Formula & Case & Functional & Remark & La doping energy ΔE with uptake of La$_{2}$O$_{3}$ (hexagonal) and release of HfO$_{2}$ (monoclinic) [eV per La] \\
\hline
isolated slab with 6 metal-atom layers built from bulk P42/nmc Hf$_{0.5}$Zr$_{0.5}$O$_{2}$ in the (101) orientation & indexed on a 3.6 × 3.6 × 5.2 Å cell, Hf and Zr in alternate planes, with 2 H2O taken up on each face, doped with 2 La for Hf and 1 O vacancy per 45 Å² cell, dopants in the second cation layer at the face with the higher vacuum level before doping & r2SCAN on r2SCAN+rVV10 geometries & not checked against measurements & -0.183 \\